Calculated properties

Q: What does transition-state theory on rev-vdW-DF2//r2SCAN+rVV10 give for the reaction MoCl5 → MoCl4* + Cl* at a full inhibitor layer of aniline (bound by aniline → C6H6N* + H*; 1.4 per nm²) on dried amorphous SiO₂ with 1.4 × 10¹⁴ free OH/cm² and strained, exposed surface Si (1.45 nm² cell, gas at 10 Pa) (remark: not checked against measurements; one patch of a glass that a learned potential made; the product can fall back, so it assumes a further step that takes 1 s; the slab has a lower form; with estimated vibrations)?
A: The log10(net TOF / s⁻¹) at 250 °C, without competing reactions is -7.9, the log10(net TOF / s⁻¹) at 400 °C, without competing reactions is -9.1 and the log10(net TOF / s⁻¹) at 550 °C, without competing reactions is -9.9.